Calculated properties

[PET-MAD-S 1.6 (machine-learned potential)] Sr4Po3S (#221) (remark: doubtful: the cell and its end members may not have kept one structure): enthalpy of mixing ΔH_mix from the Fm-3m end members SrPo and SrS = 98.82 meV/atom
[RPA@r2SCAN] Sr2PoS (#123): enthalpy of mixing ΔH_mix from the Fm-3m end members SrPo and SrS = 147.2 meV/atom